Simulation summary

Li₂Rh₃B₂ [No. 55] / r²SCAN / imaginary part of the interband dielectric function at 3 eV: 9.9 / imaginary part of the interband dielectric function at 5 eV: 8.1
Tl₂BiPuSe₄ [No. 10] / r²SCAN+rVV10 / ΔE_hull: 0.0 meV atom⁻¹ / cohesive energy per atom: 3.67 eV/atom / crystal density: 8.22 g/cc / ΔEf with SOC: -0.867 eV/atom
Na3Sr3Sb2P [P-62m] / r²SCAN+rVV10 shifted to the HSE06 gap / computed optical absorption onset relative to Eg: 0.03 eV / energy at which direct absorption first reaches 10 per micrometre: 2.37 eV / absorption coefficient at 589 nm from direct transitions: 3.9 per μm / ideal solar cell efficiency for a 0.5 μm thick absorber with direct absorption only: 25.6 %
Ra₂Au [No. 58] / r²SCAN / free-carrier plasma energy without interband screening: 2.53 eV / minimum unscreened plasma energy over polarizations: 2.03 eV / lowest plasmon energy: 3.69 eV / energy width of the transparent range above the plasmon: 0.00 eV / negative of the ratio of the real to the imaginary part of the permittivity at 633 nm: 0.60 / fraction of incident sunlight absorbed by an opaque specimen: 40 %
melilite Sr₂CoGe₂O₇ / r²SCAN+U / Néel transition temperature: 5.8 K / TMF: 11 K / θCW: -11 K / energy width of the spin-wave spectrum: 1.9 meV / spin-wave velocity along the fastest direction: 1.1 km/s / minimum spin-wave velocity: 0.18 km/s; vs observed: Néel temperature = 6.5 K
KBeCmF₆ [No. 11] / r²SCAN / main component Vzz of the EFG tensor at K: 0.78 ×10²¹ V/m² / ηQ(K): 0.81 / modulus of the potassium nuclear quadrupole coupling e²Qq/h: 1.13 MHz / max. NQR freq. (K): 0.624 MHz / main component Vzz of the EFG tensor at Be: -0.067 ×10²¹ V/m² / ηQ(Be): 0.95
LiRhO2 [Fd-3m] / r²SCAN shifted to the HSE06 gap / energy at which direct absorption first reaches 10 per micrometre: 3.59 eV / absorption coefficient at 589 nm from direct transitions: 0.00 per μm / ideal solar cell efficiency for a 0.5 μm thick absorber with direct absorption only: 1.3 %
NaAuO [I4/mmm] / r²SCAN / in-plane (ab) electron effective mass: 0.53 m₀ / effective electron mass in the c direction: 0.67 m₀
Sr₂AgAuBi₂ [No. 187] / r²SCAN+rVV10 / maximum ρλ over the transport axes: 865 ×10⁻¹⁶ Ω m²
TaNbSi₄ [No. 12] / r²SCAN / Ta 5d orbital occupancy per atom: 4.3 / occupied Ta 5d band centre relative to EF: -2.42 eV / Nb 4d orbital occupancy per atom: 4.6 / occupied Nb 4d band centre relative to EF: -2.33 eV / Si 3p orbital occupancy per atom: 2.7 / occupied Si 3p band centre relative to EF: -3.66 eV
scheelite-type europium(II) molybdate / r²SCAN / ωp: 0.37 eV / Fermi velocity vF (rms): 0.71 ×10⁵ m/s / ρ0λ product: 337 ×10⁻¹⁶ Ω m² / smallest intraband plasma frequency: 0.25 eV / largest principal plasma frequency: 0.42 eV / resistivity scaling figure of merit ρλ for the best axis: 270 ×10⁻¹⁶ Ω m²
SrMg2Ag [Cmcm] / r²SCAN / ε1 at 633 nm: -5.3 / imaginary part of the dielectric function at 633 nm: 14
Hf6VRh5 [Pmmn] / r²SCAN / V magnetic moment: 2.13 μ_B
NaAmW₂O₈ [No. 82] / r²SCAN / main component Vzz of the EFG tensor at Na: -0.33 ×10²¹ V/m² / ηQ(Na): 0.00 / modulus of the sodium nuclear quadrupole coupling e²Qq/h: 0.821 MHz / max. NQR freq. (Na): 0.411 MHz
Sr₃Rh₄Sn₄ [No. 217] / r²SCAN / reflectivity for light of wavelength 450 nm: 44 % / reflectivity for light of wavelength 550 nm: 46 % / reflectivity for light of wavelength 633 nm: 43 % / reflectivity for light of wavelength 650 nm: 45 %
Pr₃Rh₄Pb₁₃ [No. 223] / r²SCAN / density of states at the Fermi energy: 0.36 per eV per atom
La₃ScTe₆ [No. 58] / r²SCAN+rVV10 / electron density-of-states effective mass: 0.41 m₀ / effective conduction band density of states (300 K): 6.7e+18 cm⁻³ / energy offset of the second conduction band from the first: 0.19 eV / mh*: 0.38 m₀ / hole DOS effective mass: 0.44 m₀ / hole effective density of states (Nv) at 300 K: 7.4e+18 cm⁻³
TiNbVAl [F-43m] / r²SCAN / Bader partial charge averaged over Ti sites: 0.93 e / Bader partial charge averaged over Nb sites: -0.51 e / Bader partial charge averaged over V sites: 0.15 e / Bader partial charge averaged over Al sites: -0.56 e
TiV₂W [No. 123] / r²SCAN / computed band gap: 0.00 eV
NaPb2ScCl8 [P2/m] / HSE / computed band gap: 4.20 eV
Tl2Ra3O5Cl2 [I4/mmm] / r²SCAN / ε1 at 633 nm: 4.3 / imaginary part of the dielectric function at 633 nm: 0.97
Zr2RhAs [P21/m] / r²SCAN / orbital-resolved DOS at EF for Zr 4d (eV⁻¹ per Zr atom): 0.99 / orbital-resolved DOS at EF for Rh 4d (eV⁻¹ per Rh atom): 0.31 / orbital-resolved DOS at EF for As 4s (eV⁻¹ per As atom): 0.016 / orbital-resolved DOS at EF for As 4p (eV⁻¹ per As atom): 0.15
TiCuSn [No. 139] / r²SCAN / main component Vzz of the EFG tensor at Ti: -0.10 ×10²¹ V/m² / ηQ(Ti): 0.00 / modulus of the titanium nuclear quadrupole coupling e²Qq/h: 0.612 MHz / max. NQR freq. (Ti): 0.131 MHz / main component Vzz of the EFG tensor at Cu: 1.86 ×10²¹ V/m² / ηQ(Cu): 0.32
Na₃LiHf₂Te₆ [No. 12] / r²SCAN+rVV10 / Hf–Te nearest-neighbor distance: 2.89 Å / Li–Te nearest-neighbor distance: 3.00 Å / Na–Te nearest-neighbor distance: 3.11 Å